{"compound": "YSc3O6", "space_group": "P21/m", "system": "electrons", "method": "HSE06+SOC", "thermoelectric power at room temperature and a carrier density of 1e+21 cm⁻³ [μV K⁻¹]": -25}
{"compound": "Re₂SbO₆", "space_group": "#15", "system": "free holes", "method": "HSE06+SOC", "thermoelectric power at room temperature and a carrier density of 1e+18 cm⁻³ [μV K⁻¹]": -5, "thermoelectric power at room temperature and a carrier density of 1e+19 cm⁻³ [μV K⁻¹]": -5, "thermoelectric power at room temperature and a carrier density of 1e+20 cm⁻³ [μV K⁻¹]": -5, "thermoelectric power at room temperature and a carrier density of 1e+21 cm⁻³ [μV K⁻¹]": -3}
{"compound": "Tl2Sr(SeO4)2", "space_group": "R-3m", "system": "holes", "method": "HSE06+SOC", "thermoelectric power at room temperature and a carrier density of 1e+18 cm⁻³ [μV K⁻¹]": 768, "thermoelectric power at room temperature and a carrier density of 1e+19 cm⁻³ [μV K⁻¹]": 569, "thermoelectric power at room temperature and a carrier density of 1e+20 cm⁻³ [μV K⁻¹]": 372, "thermoelectric power at room temperature and a carrier density of 1e+21 cm⁻³ [μV K⁻¹]": 182}
{"compound": "alpha-ZnP₂", "system": "free holes", "method": "r²SCAN+SOC", "thermoelectric power at room temperature and a carrier density of 1e+21 cm⁻³ [μV K⁻¹]": 69}
{"compound": "Bi₂Ge₃Te₆", "space_group": "#160", "system": "free holes", "method": "r²SCAN+SOC", "remark": "The undoped crystal's own electrons and holes change the coefficient by 10 μV/K or more up to 10²⁰ per cm³ at 300 K, up to 10²⁰ at 600 K and up to 10²⁰ at 900 K, and the second set's often at heavier doping and lower temperature too. Those values, of which some even have their sign reversed, hang on the overlap, and on giving electrons and holes the same relaxation time. r2SCAN can close a real gap. HSE06 gives these bands no gap", "thermoelectric power at room temperature and a carrier density of 1e+18 cm⁻³ [μV K⁻¹]": -8, "thermoelectric power at room temperature and a carrier density of 1e+19 cm⁻³ [μV K⁻¹]": 0, "thermoelectric power at room temperature and a carrier density of 1e+21 cm⁻³ [μV K⁻¹]": 9}
{"compound": "KCuThS3", "space_group": "Cmcm", "system": "electrons", "method": "HSE06+SOC", "thermoelectric power at room temperature and a carrier density of 1e+21 cm⁻³ [μV K⁻¹]": -34}
{"compound": "10H-SiC", "space_group": "P3m1", "system": "holes", "method": "r²SCAN+SOC", "thermoelectric power at room temperature and a carrier density of 1e+18 cm⁻³ [μV K⁻¹]": 601, "thermoelectric power at room temperature and a carrier density of 1e+19 cm⁻³ [μV K⁻¹]": 403, "thermoelectric power at room temperature and a carrier density of 1e+20 cm⁻³ [μV K⁻¹]": 213, "thermoelectric power at room temperature and a carrier density of 1e+21 cm⁻³ [μV K⁻¹]": 70}
{"compound": "YCuMgTe₃", "space_group": "#11", "system": "free holes", "method": "r²SCAN+SOC", "remark": "The undoped crystal's own electrons and holes change the coefficient by 10 μV/K or more up to 10¹⁸ per cm³ at 600 K and up to 10¹⁹ at 900 K, and the second set's often at heavier doping and lower temperature too. Those values hang on the gap, and on giving electrons and holes the same relaxation time. r2SCAN usually makes a gap too narrow. HSE06 gives these bands a gap of 0.88 eV", "thermoelectric power at room temperature and a carrier density of 1e+21 cm⁻³ [μV K⁻¹]": -1}